First-principles data

r2SCAN meta-GGA predicts that monoclinic SnIn2CdAs3P (space group Cc) has a total energy minus that of the Cm configuration in which 67% of pairs are unlike of 14.93 meV atom⁻¹.

MS-B86bl gives monoclinic SnCdAg2STe3 (space group Cc) (remark: doubtful: it includes the strain energy of another functional's geometry) a total energy minus that of the Cm configuration in which 67% of pairs are unlike of 1.077 meV atom⁻¹.